Computed values

Compound & Space group & System & Theory & Result \\
\hline
IrNiP6 & Pmmn & - & r2SCAN meta-GGA & rigidity modulus 101 GPa; E 247 GPa \\
KW4N6 & P-6m2 & - & r2SCAN meta-GGA & V/N 12.7 Å³ per atom \\
Co2AcSi2 & P2_1/c & - & r2SCAN meta-GGA & crystal density 7.64 g/cm³; formation energy with respect to competing phases -65 meV per atom; atomisation energy per atom 5.04 eV per atom; DOS at the Fermi level 0.34 per eV per atom \\
Sr2Lu4Si9CN16 & Cm & no spin & r2SCAN meta-GGA & calculated E_gap 2.73 eV \\
Be8Mg2C5 & I4/mmm & - & r2SCAN meta-GGA & magnetization M 0.00 Bohr magnetons per atom \\
Cu2Pt13Ni3 & P-31m & - & r2SCAN meta-GGA & crystal density 18.23 g/cm³; formation energy with respect to competing phases 21 meV per atom; atomisation energy per atom 5.42 eV per atom; DOS at the Fermi level 0.65 per eV per atom \\
Mo4YGe2 & Pnnm & - & DFT (PBEsol) & V/N 17.4 Å³ per atom \\
GaFePt2 & I4/mmm & - & r2SCAN meta-GGA & formation energy from the elements -0.47 eV per atom \\
Mo2Sc2MgBa5O15 & P6_3/mmc & - & HSE06 hybrid DFT & calculated E_gap 2.99 eV \\
Al4Sb2Te2Se & Cmc21 & - & r2SCAN+rVV10 & magnetization M 0.00 Bohr magnetons per atom \\
FeNi3 & C2/m & - & r2SCAN meta-GGA & crystal density 8.87 g/cm³; formation energy with respect to competing phases 22 meV per atom; atomisation energy per atom 4.76 eV per atom; DOS at the Fermi level 0.58 per eV per atom \\
SrKSb & F-43m & - & r2SCAN+rVV10 & crystal density 3.27 g/cm³; formation energy with respect to competing phases 81 meV per atom; atomisation energy per atom 2.80 eV per atom \\
InCdHgLiS4 & P-1 & - & HSE06+D3 & magnetization M 0.00 Bohr magnetons per atom \\
Ir2ZrSc(111) & P4/mmm & - & r2SCAN meta-GGA & surface formation energy 1.53 J/m² \\
CuScSb(11-20) & P6_3mc & - & DFT (PBEsol) & E_vac − EF 4.10 eV \\
Co5AlB4 & Pmmm & - & r2SCAN meta-GGA & crystal density 6.93 g/cm³; formation energy with respect to competing phases 172 meV per atom; atomisation energy per atom 5.36 eV per atom; DOS at the Fermi level 0.43 per eV per atom \\
AlZrPt2(10-16) & P6_3/mmc & - & DFT (PBEsol) & E_vac − EF 3.95 eV \\
GaMnAg2Se4 & I-4 & - & r2SCAN+rVV10 & crystal density 5.54 g/cm³; formation energy with respect to competing phases 54 meV per atom; atomisation energy per atom 3.43 eV per atom; DOS at the Fermi level 0.40 per eV per atom \\
Mg10Sb2Te7 & R-3m & - & HSE06 hybrid DFT & calculated minimum direct band gap 1.91 eV; calculated Eg^SOC 0.70 eV \\
Al3CsSb2Te2(001) & I-4m2 & - & HSE06, as a correction to r2SCAN+rVV10 & HSE06 ionization potential 1.83 eV; depth of the HSE06 conduction band edge below the vacuum level at the most stable surface 0.05 eV \\
Sn2HfO6 & Cmmm & - & r2SCAN meta-GGA & V/N 12.3 Å³ per atom \\
Y2Ge3Cl(010) & Cmcm & - & r2SCAN+rVV10 & surface formation energy 0.40 J/m² \\
Al4LiCsSb2Te4 & P1 & - & optB86b-vdW & formation energy from the elements -0.56 eV per atom \\
GaMg31AsSe31 & R3m & - & HSEsol & V/N 25.8 Å³ per atom \\
Y2Zr3N4 & R-3m & - & r2SCAN meta-GGA & formation energy from the elements -1.68 eV per atom \\
Zr2ScC3 & C2/m & - & DFT (PBEsol) & formation energy from the elements -0.71 eV per atom \\
TaReO6 & Cmme & - & r2SCAN meta-GGA & magnetization M 0.00 Bohr magnetons per atom \\
Sc5Ge3 & P6_3/mcm & - & r2SCAN meta-GGA & V/N 20.1 Å³ per atom \\
AlMnNb4Si2 & I4/mcm & compare: mixture & RPBE & V_RPBE 15.95 Å³ per atom; RPBE enthalpy of formation ΔHf at 0 K -0.458 eV per atom; maximum atomic moment m_max at the RPBE level 2.43 μ_B \\
Ga6MoSc & Cmmm & - & r2SCAN meta-GGA & crystal density 7.35 g/cm³; formation energy with respect to competing phases 64 meV per atom; atomisation energy per atom 3.62 eV per atom; DOS at the Fermi level 0.31 per eV per atom \\
AlCaCsTe3 & Cmcm & - & r2SCAN+rVV10 & V/N 37.3 Å³ per atom \\
Hf5As4 & I4/m & - & r2SCAN meta-GGA & formation energy from the elements -0.89 eV per atom \\